RPBE//rev-vdW-DF2 run on the reaction cyclo[CH2CH2CH2CH2CH2CH]* → cyclo[CH2CH2CH2CH2CHCH]* + H* on Mo/Si-terminated tetragonal MoSi2(110) (remark: not checked against measurements) finished: ΔE_r (each adsorbed species calculated separately) = 0.12 eV
rev-vdW-DF2 run on outward diffusion of N at the Si-terminated ZrSi2(021) surface, axes c < a < b, the most weakly bound atom of an adsorbed layer of 9.8 N atoms/nm² (6 per cell), with the others left on the surface, from its most stable site up to 2.58 Å deep to that on the surface (remark: not checked against measurements; the layer reconstructs the surface, and other reconstructions may be lower; metastable, as a structure with one of the layer's atoms under the surface lies lower; not the effective barrier, as the route passes a lower minimum that would trap the atom) finished: transition-state energy relative to the initial state, excluding zero-point energy = 0.34 eV
RPBE run on a 4-atom Zn cluster on bare ZrN(100), unreacted with the surface (remark: the same calculation in r2SCAN+rVV10 missed its lab check; the program warned about an electronic state) finished: heaped or upright minus flat-lying energy difference = -0.07 eV
optB86b-vdW on r2SCAN geometries run on cubic RuSi in Pm-3m, germanium diffusing by the vacancy mechanism, occupying the Ru lattice site, associated with a missing Ru atom (remark: not checked against measurements; an upper bound; activation energies built on it missed their lab check) finished: 3D migration barrier = 2.88 eV, highest saddle-point energy for solute jumps, relative to the most stable solute–vacancy pair = 0.66 eV
rev-vdW-DF2//r2SCAN+rVV10 run on HCOOH adsorbed on bare monoclinic HfO2(001), coverage 0.95 per nm², intact (remark: the surface is metastable, as it has a lower form; at best metastable, as a reacted form is lower in r2SCAN+rVV10; a bond of the surface opens) finished: adsorption energy E_ads (negative = exothermic) = -2.40 eV
HSE06 on r2SCAN geometries run on amorphous In2O3, O atom (bonded to 4 In; 3.82 Å from the defect) at interstitial H (charge -1; as a hydroxyl; nearest metals In at 2.6 Å, In at 2.7 Å, In at 2.7 Å, In at 2.9 Å and In at 3.5 Å) (remark: such values missed their lab check; a learned potential made the glass; it may ionize in a larger cell; metals trap two of the electrons, and in HSE06 such forms are almost never as stable as charge +1; includes a lasting rearrangement of the glass) finished: C_Q(¹⁷O) = 2.51 MHz
HSE06 run on rutile (TiO2), ruthenium at the titanium position, charge 0, spin 1, about D2h symmetry, nucleus: O with 2 Ti at 1.91 to 1.97 Å and 1 Ru at 2.00 Å, 2.0 Å from the atom with the most spin, mean of 4 alike finished: isotropic part of the ¹⁷O hyperfine tensor = -1.58 MHz, anisotropic part b of the ¹⁷O hyperfine interaction (A∥ = a_iso + 2b) = -4.77 MHz, oxygen-17 quadrupole coupling constant (QCC) = -3.87 MHz, η = 0.36, local spin population from Voronoi analysis = 0.046 electrons, PAW-sphere s spin population of the atom = 0.001 electrons
HISS run on AlN, phosphorus at the aluminum position, total magnetic moment 0 μB for q = +2 and 1 μB for q = +1 (remark: one charge is never the lowest (negative U); from an extrapolated curve; such values missed their lab check) finished: E_rel (q = +1, from the q = +2 geometry) = 1.45 eV, HR factor, q = +1, starting at the q = +2 geometry = 22